DFT results

* TaTiRu2 [P4/mmm]: r2SCAN density of states within about 0.2 eV of the Fermi level 0.723 states/eV per atom, mean Fermi velocity 3.328 10⁵ m/s, Drude plasma energy (mean over directions) 4.500 eV, Drude plasma energy (in the basal plane) 4.458 eV, Drude plasma energy (along c) 4.582 eV, resistivity times mean free path, ρλ (mean over directions) 10.83 10⁻¹⁶ Ω m²
* Au [Fm-3m], +1.5% biaxial strain in the (110) plane: r2SCAN density of states within about 0.2 eV of the Fermi level 0.271 states/eV per atom, mean Fermi velocity 14.25 10⁵ m/s, Drude plasma energy (mean over directions) 9.091 eV, resistivity times mean free path, ρλ (mean over directions) 8.602 10⁻¹⁶ Ω m², mean in-plane stress, positive in tension 2.151 GPa; vs lab value: unstrained Au (Fm-3m): plasma energy 9.1 eV (Drude plasma energy)
* β1-NiZn: PBEsol density of states within about 0.2 eV of the Fermi level 0.294 states/eV per atom, mean Fermi velocity 7.803 10⁵ m/s, shear modulus (Hill average) 70.46 GPa, Young's modulus (Hill average) 186.1 GPa, elastic constant C11 261.3 GPa, elastic constant C12 100.2 GPa
* L12 Pt₃Y [No. 221]: r2SCAN density of states within about 0.2 eV of the Fermi level 0.669 states/eV per atom, mean Fermi velocity 4.236 10⁵ m/s, Drude plasma energy (mean over directions) 5.026 eV, resistivity times mean free path, ρλ (mean over directions) 10.94 10⁻¹⁶ Ω m²
* ZrS [No. 129]: PBEsol density of states within about 0.2 eV of the Fermi level 0.589 states/eV per atom, mean Fermi velocity 5.719 10⁵ m/s, Drude plasma energy (mean over directions) 6.394 eV, Drude plasma energy (in the basal plane) 7.438 eV, Drude plasma energy (along c) 3.462 eV, resistivity times mean free path, ρλ (mean over directions) 8.395 10⁻¹⁶ Ω m²
* β′-CuZn, -1% (111) biaxial strain: PBEsol density of states within about 0.2 eV of the Fermi level 0.242 states/eV per atom, mean Fermi velocity 13.41 10⁵ m/s, Drude plasma energy (mean over directions) 9.775 eV, Drude plasma energy (in the basal plane) 9.789 eV, Drude plasma energy (along c) 9.746 eV, resistivity times mean free path, ρλ (mean over directions) 7.001 10⁻¹⁶ Ω m²
* B19 WIr: LDA density of states within about 0.2 eV of the Fermi level 0.609 states/eV per atom, mean Fermi velocity 5.902 10⁵ m/s
* γ-TiAl [No. 123]: PW91 density of states within about 0.2 eV of the Fermi level 0.872 states/eV per atom, mean Fermi velocity 3.769 10⁵ m/s
* CdI2-type PdTe₂: PBE density of states within about 0.2 eV of the Fermi level 0.495 states/eV per atom, mean Fermi velocity 6.298 10⁵ m/s
* LaRu₂ [No. 191]: r2SCAN density of states within about 0.2 eV of the Fermi level 0.999 states/eV per atom, mean Fermi velocity 3.470 10⁵ m/s, Drude plasma energy (mean over directions) 4.236 eV, Drude plasma energy (in the basal plane) 4.860 eV, Drude plasma energy (along c) 2.566 eV, resistivity times mean free path, ρλ (mean over directions) 12.91 10⁻¹⁶ Ω m²
* Ti₃CN₂ [No. 139], lattice parameters set to Zr₃CN₂ values: optB88-vdW density of states within about 0.2 eV of the Fermi level 0.472 states/eV per atom
* C15 HfW2 [Fd-3m], -1% uniaxial strain along [111]: PBEsol density of states within about 0.2 eV of the Fermi level 0.430 states/eV per atom, Drude plasma energy (mean over directions) 4.784 eV, Drude plasma energy (in the basal plane) 4.780 eV, Drude plasma energy (along c) 4.793 eV, resistivity times mean free path, ρλ (mean over directions) 14.40 10⁻¹⁶ Ω m², resistivity times mean free path, ρλ (in the basal plane) 14.42 10⁻¹⁶ Ω m²
* VSb₂ [No. 140]: r2SCAN density of states within about 0.2 eV of the Fermi level 0.709 states/eV per atom
* hcp Li: PBE density of states within about 0.2 eV of the Fermi level 0.488 states/eV per atom, mean Fermi velocity 7.644 10⁵ m/s
* Hf₂Ge [No. 140], -2.4% (001) biaxial strain: r2SCAN (remark: doubtful: the k-mesh, or the interpolation on it, may be too coarse) density of states within about 0.2 eV of the Fermi level 0.398 states/eV per atom
* D022 NbPd₃ [No. 139]: r2SCAN density of states within about 0.2 eV of the Fermi level 0.450 states/eV per atom, mean Fermi velocity 4.745 10⁵ m/s, Drude plasma energy (mean over directions) 4.532 eV, Drude plasma energy (in the basal plane) 4.927 eV, Drude plasma energy (along c) 3.613 eV, resistivity times mean free path, ρλ (mean over directions) 13.35 10⁻¹⁶ Ω m²